Simulation summary

compound & space group & case & functional & remark & surface energy [J/m2] \\
\hline
(010) Cs2SrSn2Se4 surface & C2/m, monoclinic & 6.3 Å film & PET-MAD-S 1.6 (machine-learned potential) & doubtful: the cells may differ in a second way, such as a distortion that only some of them made, so their differences needn't come from the stated change & 0.40 \\
Ba2PdSn6 & P-3m1 & (10-10) surface, 17.8 Å film & DFT (PBEsol) & - & 0.45 \\